DFT results

crystal & space group & theory & result \\
\hline
CaMg30TiO32 & P4/mmm & r2SCAN+U & mean Ca Bader volume 9.7 Å³; mean Mg Bader volume 4.5 Å³; mean Ti Bader volume 9.5 Å³; mean O Bader volume 14.2 Å³ \\
CoPa$_2$SnO$_8$ & Cmmm & r2SCAN+U & mean Co Bader volume 10.7 Å³; mean Pa Bader volume 15.7 Å³; mean Sn Bader volume 10.2 Å³; mean O Bader volume 13.8 Å³ \\
Ca$_2$GeB$_2$O$_7$ & P$\bar{4}$2$_1$m & DFT-r2SCAN & mean Ca Bader volume 11.3 Å³; mean Ge Bader volume 7.2 Å³; mean B Bader volume 1.2 Å³; mean O Bader volume 13.4 Å³ \\
Pd$_{17}$In$_4$Se$_4$ & I4/m & DFT-r2SCAN & mean Pd Bader volume 16.3 Å³; mean In Bader volume 14.9 Å³; mean Se Bader volume 20.6 Å³ \\
ZrFe$_5$B$_2$ & Immm & DFT-r2SCAN & mean Zr Bader volume 13.2 Å³; mean Fe Bader volume 11.2 Å³; mean B Bader volume 10.0 Å³ \\
SrIn$_4$Sn$_4$ & P4$_2$/nmc & DFT-r2SCAN & mean Sr Bader volume 23.3 Å³; mean In Bader volume 27.7 Å³; mean Sn Bader volume 33.4 Å³ \\
RaPtO$_3$ & P6$_3$mc & DFT-r2SCAN & mean Ra Bader volume 28.1 Å³; mean Pt Bader volume 13.0 Å³; mean O Bader volume 13.6 Å³ \\
VRu3Ga2 & P4/mmm & DFT-r2SCAN & mean V Bader volume 8.9 Å³; mean Ru Bader volume 16.6 Å³; mean Ga Bader volume 11.0 Å³ \\
Y$_4$N$_3$ & R$\bar{3}$m & r2SCAN+rVV10 & mean Y Bader volume 16.1 Å³; mean N Bader volume 16.3 Å³ \\
TaGeAs & P4/nmm & DFT-r2SCAN & mean Ta Bader volume 14.1 Å³; mean Ge Bader volume 16.5 Å³; mean As Bader volume 20.2 Å³ \\
BiMg2IrO8 & Cmmm & DFT-r2SCAN & mean Bi Bader volume 13.2 Å³; mean Mg Bader volume 4.7 Å³; mean Ir Bader volume 10.0 Å³; mean O Bader volume 13.3 Å³ \\
Hf$_3$ZrZn$_8$ & P3m1 & DFT-r2SCAN & mean Hf Bader volume 17.0 Å³; mean Zr Bader volume 16.5 Å³; mean Zn Bader volume 15.9 Å³ \\
EuPtSi & P2$_1$3 & DFT-r2SCAN & mean Eu Bader volume 20.5 Å³; mean Pt Bader volume 30.5 Å³; mean Si Bader volume 15.1 Å³ \\
MgMnCr$_4$Se$_8$ & F$\bar{4}$3m & DFT-r2SCAN & mean Mg Bader volume 6.8 Å³; mean Mn Bader volume 15.6 Å³; mean Cr Bader volume 10.9 Å³; mean Se Bader volume 29.9 Å³ \\
Na$_3$Hg$_2$RhO$_6$ & C2/m & DFT-r2SCAN & mean Na Bader volume 8.1 Å³; mean Hg Bader volume 18.8 Å³; mean Rh Bader volume 10.3 Å³; mean O Bader volume 13.5 Å³ \\
LaSi2 & P6/mmm & DFT-r2SCAN & mean La Bader volume 22.5 Å³; mean Si Bader volume 21.3 Å³ \\
TiMnP & Pnma & DFT-r2SCAN & mean Ti Bader volume 9.8 Å³; mean Mn Bader volume 11.4 Å³; mean P Bader volume 17.6 Å³ \\
BaCdS$_2$ & Pnma & r2SCAN+rVV10 & mean Ba Bader volume 26.3 Å³; mean Cd Bader volume 19.3 Å³; mean S Bader volume 29.8 Å³ \\
Cs3Cd2SnCl9 & P-3m1 & r2SCAN+rVV10 & mean Cs Bader volume 38.5 Å³; mean Cd Bader volume 15.5 Å³; mean Sn Bader volume 20.2 Å³; mean Cl Bader volume 31.6 Å³ \\
V$_4$O$_3$F$_9$ & P1 & r2SCAN+U & mean V Bader volume 7.2 Å³; mean O Bader volume 15.1 Å³; mean F Bader volume 13.9 Å³ \\
KNi$_2$Se$_3$ & R$\bar{3}$m & DFT-r2SCAN & mean K Bader volume 22.4 Å³; mean Ni Bader volume 13.4 Å³; mean Se Bader volume 29.5 Å³ \\
La$_3$Zn$_2$Si$_2$ & C2/m & DFT-r2SCAN & mean La Bader volume 24.4 Å³; mean Zn Bader volume 21.6 Å³; mean Si Bader volume 26.7 Å³ \\
Yb$_3$Ag$_2$ & P4/mbm & DFT-r2SCAN & mean Yb Bader volume 22.2 Å³; mean Ag Bader volume 33.1 Å³ \\
TaRuS$_4$ & Pmn2$_1$ & r2SCAN+rVV10 & mean Ru Bader volume 13.3 Å³; mean Ta Bader volume 11.5 Å³; mean S Bader volume 22.2 Å³ \\
ZrTi$_2$Al & Cmcm & DFT-r2SCAN & mean Zr Bader volume 19.1 Å³; mean Ti Bader volume 15.5 Å³; mean Al Bader volume 22.7 Å³ \\
NdOs$_4$B$_4$ & P4$_2$/n & DFT-r2SCAN & mean Nd Bader volume 17.9 Å³; mean Os Bader volume 16.4 Å³; mean B Bader volume 7.9 Å³ \\
Rb$_2$LiPbBr$_5$ & Cmc2$_1$ & r2SCAN+rVV10 & mean Rb Bader volume 28.1 Å³; mean Li Bader volume 4.0 Å³; mean Pb Bader volume 25.6 Å³; mean Br Bader volume 42.6 Å³ \\
RbNaSnF$_6$ & P$\bar{3}$1c & DFT-r2SCAN & mean Rb Bader volume 27.7 Å³; mean Na Bader volume 8.3 Å³; mean Sn Bader volume 9.3 Å³; mean F Bader volume 18.0 Å³ \\
Rh2AuZn8 & C2/m & DFT-r2SCAN & mean Rh Bader volume 17.5 Å³; mean Au Bader volume 21.0 Å³; mean Zn Bader volume 12.5 Å³ \\
HoFeGe$_2$ & P2$_1$/m & DFT-r2SCAN & mean Ho Bader volume 16.9 Å³; mean Fe Bader volume 13.6 Å³; mean Ge Bader volume 20.8 Å³ \\
Sc$_5$ON$_4$ & Immm & DFT-r2SCAN & mean Sc Bader volume 8.8 Å³; mean O Bader volume 12.7 Å³; mean N Bader volume 14.0 Å³ \\
C$_{15}$H$_{15}$N$_5$O$_2$ & P$\bar{1}$ & r2SCAN+rVV10 & mean C Bader volume 9.9 Å³; mean H Bader volume 4.8 Å³; mean O Bader volume 19.4 Å³; mean N Bader volume 14.8 Å³ \\